Calculated properties

formula & space group & method & plasma frequency [eV] & rms Fermi velocity [×10⁵ m/s] & resistivity times mean free path [×10⁻¹⁶ Ω m²] & lowest plasma frequency [eV] & highest plasma frequency [eV] & resistivity times mean free path along best axis [×10⁻¹⁶ Ω m²] \\
\hline
ScCoNi & Imma, no. 74 & DFT (r2SCAN) & 3.40 & 2.84 & 14.1 & 3.23 & 3.54 & 13.0 \\
Na$_3$PaNp$_2$Te$_6$ & C2/m, no. 12 & r2SCAN+rVV10 & 0.83 & 1.30 & 114 & 0.67 & 1.03 & 78.7 \\
TiWRh6 & P-6m2 & DFT (r2SCAN) & 5.02 & 4.71 & 9.67 & 4.96 & 5.15 & 8.92 \\
MgMn$_4$S$_8$ & R-3m, no. 166 & DFT (r2SCAN) & 0.80 & 2.45 & 194 & 0.78 & 0.82 & 184 \\
Mg$_5$Ag$_5$Zn$_2$ & R-3m, no. 166 & DFT (r2SCAN) & 6.80 & 10.8 & 12.0 & 5.56 & 7.34 & 10.6 \\
Sc$_3$Pd$_2$Zn$_9$ & Immm, no. 71 & DFT (r2SCAN) & 3.76 & 4.06 & 15.4 & 3.12 & 4.52 & 11.5 \\
Sc4AlC2S & P-6m2 & DFT (r2SCAN) & 3.11 & 4.57 & 32.5 & 0.15 & 3.81 & 21.7 \\
Ti$_4$FeCo$_5$ & P4/mmm, no. 123 & DFT (r2SCAN) & 3.76 & 3.92 & 14.5 & 3.74 & 3.79 & 14.3 \\